{"formula": "amorphous SiO2 with a surface OH density of 4.1 nm⁻²", "case": "band of the antisymmetric Si-O stretch of O bonded to two Si (one mode per cell) at the reacting site after the step O-H* + Si(nPr)Cl3 → O-Si(nPr)Cl2* + HCl, supercell cross-section 1.5 nm²", "xc": "r2SCAN+rVV10", "remark": "one small patch, and a learned potential made the glass; the product may have lower forms", "avg. bond length (stretching bonds) [Å]": 1.611, "bond-projected interatomic force constant in Cartesian coordinates [eV/Å²]": 27.0}
{"formula": "(110)-oriented silicon with hydrogen surface termination outside the reaction site", "case": "band of the symmetric Si-H stretch of SiH2 bonded to Cl and Ge (one mode per cell) at the reacting site after the step SiH2Cl2(g) → SiH2Cl* + Cl* (at two bonded surface atoms (bare Ge and bare Ge)), supercell cross-section 1.3 nm²", "xc": "rev-vdW-DF2", "remark": "the product may have lower forms", "avg. bond length (stretching bonds) [Å]": 1.493}
{"formula": "β-Si3N4(0001) covered with NH2 (6.0 nm⁻²) and NH (6.0 nm⁻²)", "case": "band of the symmetric N-H stretch of hydrogen-bonded NH2 bonded to two Si (one mode per cell) at the reacting site after the step N-MoCl4* + NH3 → N-MoCl3(NH2)* + HCl (earlier: MoCl5 binds at N-H and loses Cl as HCl; one surface proton had also moved), supercell cross-section 1.5 nm²", "xc": "rev-vdW-DF2", "remark": "the product may have lower forms", "avg. bond length (stretching bonds) [Å]": 1.059}